Simulation summary

r2SCAN molecular dynamics run on unsupported ML h-BN, one impact of a neutral 25 eV Ar atom, perpendicular impact aimed 0.71 Å off a top B and 0.73 Å off a top N, slab held at 0 K, depths counted downward from the highest host atom, negative above it (remark: one trajectory, not a mean) finished: shortest projectile–atom distance in the 1.2 fs snapshot = 3.49 Å, shortest projectile–atom distance in the 7.1 fs snapshot = 2.86 Å, shortest projectile–atom distance in the 13 fs snapshot = 2.25 Å, shortest projectile–atom distance in the 20.4 fs snapshot = 1.66 Å, shortest projectile–atom distance in the 24.6 fs snapshot = 1.49 Å, shortest projectile–atom distance in the 42.6 fs snapshot = 2.33 Å
r2SCAN molecular dynamics run on hydroxylated monoclinic HfO2(-111), with 2.3 terminal OH and 2.3 bridging OH per nm², after adding 3.1 HF per nm², one impact of a neutral 25 eV Ar atom, impinging along the normal, aimed 0.1 Å from the highest Hf, with the line 0.69 Å from an F atom 0.3 Å over the top and 0.10 Å from an Hf atom 1.6 Å under the top, surface at 0 K, depths below the host's highest atom (above it negative) (remark: one trajectory, not a mean) finished: shortest projectile–atom distance in the 1.2 fs snapshot = 3.25 Å, shortest projectile–atom distance in the 7.1 fs snapshot = 2.62 Å, shortest projectile–atom distance in the 13 fs snapshot = 2.02 Å, shortest projectile–atom distance in the 20.4 fs snapshot = 1.61 Å, shortest projectile–atom distance in the 29.8 fs snapshot = 2.17 Å, shortest projectile–atom distance in the 42 fs snapshot = 2.12 Å
r2SCAN molecular dynamics run on clean Mo(110) surface, one impact of a neutral 5 eV F atom, perpendicular impact on a slab at 0 K, lateral offsets of 0.87 Å from an uppermost Mo and 0.84 Å from Mo lying 2.1 Å below the top, depth positive below the highest host atom (remark: one trajectory, not a mean) finished: shortest projectile–atom distance in the 1 fs snapshot = 3.04 Å, shortest projectile–atom distance in the 8 fs snapshot = 2.43 Å, shortest projectile–atom distance in the 14.5 fs snapshot = 1.84 Å, shortest projectile–atom distance in the 21 fs snapshot = 1.46 Å, shortest projectile–atom distance in the 23.7 fs snapshot = 1.53 Å, shortest projectile–atom distance in the 32.1 fs snapshot = 1.94 Å
r2SCAN molecular dynamics run on (2×1)-reconstructed silicon (100) surface with one fluorine atom bonded to each dimer atom, one impact of a neutral 75 eV Ar atom, perpendicular impact 0.1 Å from the topmost atom (F), trajectory 0.11 Å from F at +1.5 Å relative to the top and 0.60 Å from Si at the top, substrate T = 0 K, depth referenced to the highest host atom, negative values above it (remark: one trajectory, not a mean) finished: shortest projectile–atom distance in the 0.7 fs snapshot = 3.22 Å, shortest projectile–atom distance in the 4.1 fs snapshot = 2.57 Å, shortest projectile–atom distance in the 7.5 fs snapshot = 1.93 Å, shortest projectile–atom distance in the 11.1 fs snapshot = 1.35 Å, shortest projectile–atom distance in the 14.5 fs snapshot = 1.13 Å, shortest projectile–atom distance in the 16.4 fs snapshot = 1.22 Å
r2SCAN molecular dynamics run on 1L-WSe2, one impact of a neutral 35 eV Ar atom, 0° off normal, aimed 0.1 Å from the center of the most open top-layer hollow, initial line of flight 1.81 and 1.94 Å from two top Se atoms, T_sub = 0 K, depth w.r.t. the uppermost host atom (+ below, − above) (remark: one trajectory, not a mean) finished: shortest projectile–atom distance in the 28.4 fs snapshot = 1.96 Å, shortest projectile–atom distance in the 36.9 fs snapshot = 2.14 Å, shortest projectile–atom distance in the 83.9 fs snapshot = 2.34 Å, shortest projectile–atom distance in the 186 fs snapshot = 2.81 Å, shortest projectile–atom distance in the 237.3 fs snapshot = 2.74 Å, shortest projectile–atom distance in the 265.1 fs snapshot = 4.10 Å
r2SCAN molecular dynamics run on α-cristobalite SiO2(101) bearing 4.9 single silanols per nm² plus 2.5 added HCl per nm², one impact of a neutral 25 eV Ar atom, incident along the normal, aimed at a point 0.1 Å from the highest Si atom, on a line that passes 1.16 Å from H 0.5 Å above the top and 0.81 Å from O 0.1 Å below the top, slab at 0 K, depths below the host's highest atom, negative above it (remark: one trajectory, not a mean) finished: shortest projectile–atom distance in the 1.2 fs snapshot = 3.59 Å, shortest projectile–atom distance in the 7.1 fs snapshot = 2.98 Å, shortest projectile–atom distance in the 13 fs snapshot = 2.40 Å, shortest projectile–atom distance in the 19 fs snapshot = 1.93 Å, shortest projectile–atom distance in the 26.3 fs snapshot = 1.73 Å, shortest projectile–atom distance in the 27.6 fs snapshot = 1.73 Å
r2SCAN molecular dynamics run on initially bare TiN(100), after 5.6 exchanges per nm² of N for O, one impact of a neutral 25 eV Ar atom, along the surface normal, targeted 0.1 Å off the highest Ti atom, path 0.10 Å from Ti (0.2 Å below the top) and 1.94 Å from N (at the top), 0 K slab, depth zero at the host's highest atom, positive downward (remark: one trajectory, not a mean) finished: shortest projectile–atom distance in the 44.9 fs snapshot = 2.61 Å, shortest projectile–atom distance in the 63.5 fs snapshot = 3.11 Å, shortest projectile–atom distance in the 81.6 fs snapshot = 3.41 Å, shortest projectile–atom distance in the 98.6 fs snapshot = 3.76 Å, shortest projectile–atom distance in the 114.1 fs snapshot = 3.99 Å, shortest projectile–atom distance in the 130.9 fs snapshot = 4.28 Å
r2SCAN molecular dynamics run on clean Cu(111) surface, one impact of a neutral 50 eV Ar atom, angle to normal: 55°, impact parameters: 1.26 Å and 0.38 Å (two top-layer Cu atoms), slab temperature: 0 K, depth origin: topmost host atom, positive downward (remark: one trajectory, not a mean) finished: shortest projectile–atom distance in the 26.1 fs snapshot = 1.66 Å, shortest projectile–atom distance in the 30.7 fs snapshot = 1.54 Å, shortest projectile–atom distance in the 41.4 fs snapshot = 1.46 Å, shortest projectile–atom distance in the 56.2 fs snapshot = 2.71 Å, shortest projectile–atom distance in the 71.5 fs snapshot = 3.41 Å, shortest projectile–atom distance in the 86.8 fs snapshot = 4.43 Å
r2SCAN molecular dynamics run on pristine amorphous Al2O3 surface, one impact of a neutral 35 eV Ar atom, impact along the surface normal, aimed at 0.1 Å from the centre of the broadest gap between the top-lying atoms, b = 0.60 Å relative to O 1.6 Å below the top and b = 1.78 Å relative to Al 1.7 Å below the top, slab at 0 K, depths from the host's highest atom, sign negative above it (remark: one trajectory, not a mean; a learned potential made the glass) finished: shortest projectile–atom distance in the 1 fs snapshot = 3.35 Å, shortest projectile–atom distance in the 6 fs snapshot = 2.71 Å, shortest projectile–atom distance in the 11 fs snapshot = 2.11 Å, shortest projectile–atom distance in the 16.1 fs snapshot = 1.65 Å, shortest projectile–atom distance in the 18.3 fs snapshot = 1.59 Å, shortest projectile–atom distance in the 23 fs snapshot = 1.77 Å
r2SCAN molecular dynamics run on monolayer of WS2, one impact of a neutral 5 eV Cl atom, incident along the normal, aimed at a point 0.1 Å from the highest W atom, on a line that passes 1.77 Å from S at the top and 1.80 Å from S at the top, slab at 0 K, depths below the host's highest atom, negative above it (remark: one trajectory, not a mean) finished: shortest projectile–atom distance in the 95.7 fs snapshot = 2.52 Å, shortest projectile–atom distance in the 113.1 fs snapshot = 2.72 Å, shortest projectile–atom distance in the 130.5 fs snapshot = 3.28 Å, shortest projectile–atom distance in the 148.6 fs snapshot = 4.00 Å
r2SCAN molecular dynamics run on rearranged a-Si3N4 slab with NH2 and NH species, one impact of a neutral 50 eV Ar atom, along the normal, straight-in line passing 1.32 Å from N (z = −3.1 Å) and 1.86 Å from N (z = −2.8 Å), z from the top, slab at 0 K, depth convention positive below the host's highest atom (remark: one trajectory, not a mean; a learned potential made the glass) finished: shortest projectile–atom distance in the 0.8 fs snapshot = 3.04 Å, shortest projectile–atom distance in the 5 fs snapshot = 2.95 Å, shortest projectile–atom distance in the 9.2 fs snapshot = 3.00 Å, shortest projectile–atom distance in the 13.4 fs snapshot = 2.52 Å, shortest projectile–atom distance in the 17.6 fs snapshot = 2.03 Å, shortest projectile–atom distance in the 22.9 fs snapshot = 1.56 Å